Simulation summary

RbMgTiBr6 (space group C2/c) by r²SCAN+U+rVV10 shifted to the HSE06 gap → theoretical absorption onset energy minus bandgap 1.15 eV, direct absorption edge (α = 10 μm⁻¹) 3.99 eV, 589 nm absorption coefficient due to k-conserving transitions 0.00 per μm, photovoltaic efficiency limit of a 0.5 μm film from direct optical transitions 2.1 %
Ag2SnBi (space group Pbcm) by r²SCAN+rVV10 → density of states at the Fermi energy including spin-orbit interaction 0.35 per eV per atom
Hf4Cu2S (space group C2/m) by r2SCAN → density of states at the Fermi energy including spin-orbit interaction 0.64 per eV per atom, cohesive energy including spin-orbit coupling 5.51 eV per atom
UP2S7 (space group Fddd) by r²SCAN+rVV10 → mean atoms-in-molecules (AIM) charge on U 2.15 e, mean atoms-in-molecules (AIM) charge on P 1.57 e, mean atoms-in-molecules (AIM) charge on S -0.76 e